First-principles data

WTaO4 in P-42_1m, no. 113, point defect V_O (q = 0) (next to 2 Ta and 1 W), 24-atom simulation cell; SCAN; density of states within about 0.4 eV of the Fermi energy 0.358 states/eV per atom
SrAu5 in P6/mmm, no. 191, point defect V_Sr (q = 0), 54-atom simulation cell; LDA; density of states within about 0.4 eV of the Fermi energy 0.314 states/eV per atom
MoTaS2Se2 in P-6m2, no. 187, point defect Mo_Ta (q = 0), 24-atom simulation cell; PBE (remark: doubtful); density of states within about 0.4 eV of the Fermi energy 0.323 states/eV per atom
NiCuAg in Cmcm, no. 63; PBEsol (remark: doubtful); density of states within about 0.4 eV of the Fermi energy 0.761 states/eV per atom
A15 Cr3Si, point defect Al_Si, 1-in-8 replacement; TPSS; density of states within about 0.4 eV of the Fermi energy 0.703 states/eV per atom
AuSn2Sb2 in P-1, no. 2, point defect Au_Sb (q = 0), 30-atom simulation cell; PBEsol; density of states within about 0.4 eV of the Fermi energy 0.405 states/eV per atom
HfZr3TiN5 in R3m, no. 160, point defect Pb_Hf, 1-in-4 replacement; r²SCAN+SOC; density of states within about 0.4 eV of the Fermi energy 0.315 states/eV per atom
NiAl3 in Cmmm, no. 65, point defect Pd_Ni, dopant: Pd, 25%; PBE; density of states within about 0.4 eV of the Fermi energy 0.393 states/eV per atom
WMoGeSi3 in Pm, no. 6; optB88-vdW; density of states within about 0.4 eV of the Fermi energy 0.175 states/eV per atom
ordered Ta0.5Nb0.5N in P-6m2, no. 187; PBEsol; density of states within about 0.4 eV of the Fermi energy 0.190 states/eV per atom
MoN in P63/mmc, neutral B interstitial, 32-atom cell; PBEsol; density of states within about 0.4 eV of the Fermi energy 0.360 states/eV per atom
rock-salt ZrN in Fm-3m, no. 225, point defect V_Zr (q = 0), 32-atom simulation cell; LDA; density of states within about 0.4 eV of the Fermi energy 0.324 states/eV per atom